Calculated properties

We ran MACE-MPA-0 (machine-learned potential) on ordered Al₀.₅Ga₀.₅N [P3m1, #156] and found that its volume is 11.2 A^3/atom.
Experimentally, S2Ti (C6 (CdI2 type), P-3m1) at ambient pressure has an optical gap of 0.7 eV (298 K, near-stoichiometric, slightly Ti-rich). We ran HSEsol on cubic S₂Ti [Fd3̄m, #227] (under an applied pressure of 6 GPa) and found that its calculated E_gap is 0.00 eV.